## In3AlRh2Au2Fe4Hf4 (Fmm2)
HSE12s results
calculated band gap: 0.0 eV